Simulation summary

triclinic In2Ga4NP4As (No. 1), +1% (100) biaxial strain; HSE06; lowest Γ-point phonon frequency excluding acoustic modes (imaginary reported as negative): 70.97 cm-1
monoclinic HfZrGe2O8 (No. 8), at the lattice parameters of HfTiGe2O8; HSE06; lowest Γ-point phonon frequency excluding acoustic modes (imaginary reported as negative): 87.72 cm-1
tetragonal Ti2Ni2GeSi (No. 99); MACE-MPA-0 (machine-learned potential); lowest Γ-point phonon frequency excluding acoustic modes (imaginary reported as negative): 137.6 cm-1
orthorhombic In2Al2As3Bi (No. 25); r²SCAN; lowest Γ-point phonon frequency excluding acoustic modes (imaginary reported as negative): 34.22 cm-1; average lattice thermal conductivity at 300 K: 9.942 W/(m·K); isotopically pure lattice thermal conductivity κ_pure at 300 K, averaged over x, y and z: 9.952 W/(m·K)
open-framework silicon (Si24), -1% (010) biaxial strain; r²SCAN; lowest Γ-point phonon frequency excluding acoustic modes (imaginary reported as negative): 55.85 cm-1
InGa5As5Sb (P3m1); PET-OMat-S (machine-learned potential); lowest Γ-point phonon frequency excluding acoustic modes (imaginary reported as negative): 30.59 cm-1
tetragonal CdFe2SiP (No. 107); SevenNet-l3i5 (machine-learned potential); lowest Γ-point phonon frequency excluding acoustic modes (imaginary reported as negative): 63.87 cm-1
tetragonal Ba2Mg (No. 139), at the lattice parameters of Ba2Al; vdW-DF2; lowest Γ-point phonon frequency excluding acoustic modes (imaginary reported as negative): 60.94 cm-1
rhombohedral Be2Zn3S5 (No. 160); PBEsol; lowest Γ-point phonon frequency excluding acoustic modes (imaginary reported as negative): 55.03 cm-1; relative permittivity εr (electronic contribution, averaged over directions): 5.775; lattice thermal conductivity perpendicular to the c axis at 300 K: 25.35 W/(m·K); isotopically pure lattice thermal conductivity κ_pure at 300 K, averaged over x, y and z: 23.47 W/(m·K); long-wavelength refractive index n∞ averaged over polarisation directions: 2.403; birefringence n∥ − n⊥ relative to the optic axis: 0.038
rhombohedral Zr2InAs (No. 160); HSE06; lowest Γ-point phonon frequency excluding acoustic modes (imaginary reported as negative): 79.85 cm-1
Heusler NbRu2Ga (Fm-3m); LDA; lowest Γ-point phonon frequency excluding acoustic modes (imaginary reported as negative): 192.7 cm-1
monoclinic Pb2CdSnSe4 (No. 10); PBEsol; lowest Γ-point phonon frequency excluding acoustic modes (imaginary reported as negative): 33.54 cm-1